Computed values

the filling of voids (a learned potential's choice of filling) gives Pt8PTe7 (space group R3m, #160) (element: H) a hydrogen uptake in atoms per formula unit of 1.